fcc Ir in Fm-3m, neutral Ir vacancy, 27-atom cell, from the pure elements by GFN1-xTB (tight binding) → formation energy -0.52 eV [expt.: Ir (Fm-3m): vacancy formation energy = 1.97 eV]
ordered Ge1.5Si1.5N4 in R3, neutral Si-site vacancy (V_Si), 28-atom cell, from the pure elements by PET-OMat-S+D3(BJ) (machine-learned potential) → formation energy 10.11 eV
monoclinic HfO2 in P2_1/c, neutral interstitial Cu atom (Cu_i), 24-atom cell, O-rich by MACE-MPA-0+D3(BJ) (machine-learned potential) → formation energy 3.51 eV
LiAlS2 in P3m1, neutral Al vacancy, 36-atom cell, from the pure elements by revPBE+D3(BJ) (remark: doubtful: it includes the strain energy of another functional's geometry) → formation energy 3.59 eV